Computed values

SnGe2 [Pmm2], neutral Ge vacancy (site 4 of 8), 24-atom cell, Sn-rich by r2SCAN meta-GGA => formation energy E_f 2.35 eV
Ca2PdAl3(10-10) surface [P63/mmc], film thickness 9.7 Å by GGA-PBEsol => DOS within ~0.2 eV of E_F 0.530 states/eV per atom